According to r2SCAN, trigonal Mo3Nb4Ni2 in P-3m1, trigonal has a density of states within about 0.2 eV of the Fermi level of 1.057 states/eV per atom.
According to PBEsol+SOC, trigonal B2Nb3Sn2Ti in P3m1, trigonal has a density of states within about 0.2 eV of the Fermi level of 0.496 states/eV per atom.
According to WC, cubic GeZr3 in Pm-3n, cubic has a density of states within about 0.2 eV of the Fermi level of 1.321 states/eV per atom.
According to PBEsol, monoclinic GeSn in C2/m, monoclinic ((001) plane strained biaxially by -1.6%) has a density of states within about 0.2 eV of the Fermi level of 0.035 states/eV per atom, an energy relative to the unstrained cell of 4.744 meV/atom and a mean in-plane stress, positive in tension of -1.624 GPa.
According to v2-sregTM, tetragonal FeGa2Pt in P4/mmm, tetragonal has a density of states within about 0.2 eV of the Fermi level of 0.617 states/eV per atom, a mean Fermi velocity of 3.556 10⁵ m/s, a spin polarisation near the Fermi level of -20.94 % and a largest spin moment on one atom of 1.901 μB.
According to r2SCAN, trigonal Hf2NbSe2Te4 in P3m1, trigonal (in the unit cell of NbMo2Se2Te4) has a density of states within about 0.2 eV of the Fermi level of 0.763 states/eV per atom.
According to WC, ZrPt5Ag2 in I4/mmm has a density of states within about 0.2 eV of the Fermi level of 0.628 states/eV per atom.
According to WC, orthorhombic Au2Cu in Cmcm, orthorhombic has a density of states within about 0.2 eV of the Fermi level of 0.281 states/eV per atom.
According to PBEsol, hexagonal HfOSc2 in P6_3/mmc, hexagonal has a density of states within about 0.2 eV of the Fermi level of 0.780 states/eV per atom.
At the r2SCAN level, Cd5S3SeTe in R3m (at 4 GPa) shows a density of states within about 0.2 eV of the Fermi level of 0.105 states/eV per atom.
At the PBEsol level, NbTe in P63/mmc shows a density of states within about 0.2 eV of the Fermi level of 0.485 states/eV per atom and a mean Fermi velocity of 4.009 10⁵ m/s.
According to r2SCAN+rVV10, monoclinic MoSe6TiZr in Cm, monoclinic has a density of states within about 0.2 eV of the Fermi level of 0.557 states/eV per atom.
At the HSE06 level, orthorhombic AgAu in Pmma, orthorhombic shows a density of states within about 0.2 eV of the Fermi level of 0.241 states/eV per atom and a mean Fermi velocity of 13.64 10⁵ m/s.
At the r2SCAN level, tetragonal Bi2NbSi2Zr in P4mm, tetragonal (uniaxial [001] strain of +2.4%, laterally clamped) (remark: doubtful) shows a density of states within about 0.2 eV of the Fermi level of 0.304 states/eV per atom.
According to r2SCAN, orthorhombic IrMn4Ni2Pd in Cmmm, orthorhombic (P = 10 GPa) has a density of states within about 0.2 eV of the Fermi level of 0.794 states/eV per atom, a spin polarisation near the Fermi level of 18.75 % and a largest spin moment on one atom of 3.295 μB.
At the r2SCAN+rVV10 level, orthorhombic Ag3Au2In2Ni in Amm2, orthorhombic shows a density of states within about 0.2 eV of the Fermi level of 0.358 states/eV per atom.
At the vdW-DF-cx level, hexagonal NTi2Zn in P6_3/mmc, hexagonal ((0001) plane strained biaxially by -1%) shows a density of states within about 0.2 eV of the Fermi level of 0.588 states/eV per atom.
At the HSE12s level, Cd7Cu in Fmmm (on the lattice of Ag7Cu) shows a density of states within about 0.2 eV of the Fermi level of 0.276 states/eV per atom.
At the M11-L level, orthorhombic CoMoRuSi3 in Pmm2, orthorhombic shows a density of states within about 0.2 eV of the Fermi level of 0.410 states/eV per atom.
According to r2SCAN, Zr2Ag2Tl3Sn in Fmmm has a density of states within about 0.2 eV of the Fermi level of 0.396 states/eV per atom.
At the PBEsol level, rhombohedral AgAu2Sn4 in R-3m, rhombohedral (P = 1.5 GPa) shows a density of states within about 0.2 eV of the Fermi level of 0.390 states/eV per atom.
According to SG4, trigonal Al6CoCu3 in P3m1, trigonal (uniaxially strained by -0.5% along [1-100]) has a density of states within about 0.2 eV of the Fermi level of 0.194 states/eV per atom.
According to LDA, cubic CoCuRhTa in F-43m, cubic has a density of states within about 0.2 eV of the Fermi level of 0.295 states/eV per atom and a mean Fermi velocity of 4.259 10⁵ m/s.
At the v2-sregTM level, tetragonal BaOSb2Sr2Zn in I4mm, tetragonal shows a density of states within about 0.2 eV of the Fermi level of 0.366 states/eV per atom.